1. ZnRu$_4$Hf$_5$ (space group P4/mmm, #123): PBEsol C33 284.0 GPa, C44 87.78 GPa, Poisson's ratio (Hill) 0.288, polycrystalline P-wave velocity 4.804 km/s, polycrystalline shear wave velocity 2.623 km/s, Debye temperature from elastic constants 340.9 K
2. Cu$_2$LaSrAs$_2$ (space group P$\bar{3}$m1, #164): PBEsol C33 110.9 GPa, C44 45.74 GPa, Poisson's ratio (Hill) 0.235, polycrystalline P-wave velocity 4.704 km/s, polycrystalline shear wave velocity 2.768 km/s, Debye temperature from elastic constants 330.1 K
3. Ni$_4$YSb$_2$ (space group P4$_2$/mnm, #136): PBEsol C33 233.7 GPa, C44 62.36 GPa, Poisson's ratio (Hill) 0.334, polycrystalline P-wave velocity 4.933 km/s, polycrystalline shear wave velocity 2.461 km/s, Debye temperature from elastic constants 328.1 K
4. WNb$_2$Ge$_2$ (space group P4/mbm, #127): PBEsol C33 276.6 GPa, C44 136.6 GPa, frequency of the highest optical mode at Γ in the computed cell 306.4 cm⁻¹, Poisson's ratio (Hill) 0.285, polycrystalline P-wave velocity 5.706 km/s, polycrystalline shear wave velocity 3.127 km/s
5. AlTa$_2$Ti$_2$C$_3$ (space group P3m1, #156): HSE06 C33 388.9 GPa, C44 176.5 GPa, Poisson's ratio (Hill) 0.194
6. CoTiSi$_4$ (space group R$\bar{3}$m, #166): PBEsol C33 332.5 GPa, C44 125.0 GPa, Poisson's ratio (Hill) 0.274, polycrystalline P-wave velocity 7.766 km/s, polycrystalline shear wave velocity 4.335 km/s, Debye temperature from elastic constants 592.2 K
7. Sc4ZrZn (space group P4/mmm): PBEsol C33 95.60 GPa, C44 53.84 GPa, Poisson's ratio (Hill) 0.264, polycrystalline P-wave velocity 5.203 km/s, polycrystalline shear wave velocity 2.946 km/s, Debye temperature from elastic constants 350.2 K
8. CuNiTe (space group P4/nmm, #129): PBEsol C33 197.3 GPa, C44 40.33 GPa, Poisson's ratio (Hill) 0.349, polycrystalline P-wave velocity 4.311 km/s, polycrystalline shear wave velocity 2.075 km/s, Debye temperature from elastic constants 278.6 K